- AuXeF3 in Cm: r²SCAN+D4 calculated bandgap energy 2.2 eV
- AsClO$_{2}$Zn in P2$_{1}$: HSE06+D3 calculated bandgap energy 4.3 eV
- Tl$_{2}$Te (dithallium telluride) in R-3m: r²SCAN+rVV10 calculated bandgap energy 0.0 eV
- Ba$_{3}$MgN in P6$_{3}$/mmc: r²SCAN+rVV10 calculated bandgap energy 0.0 eV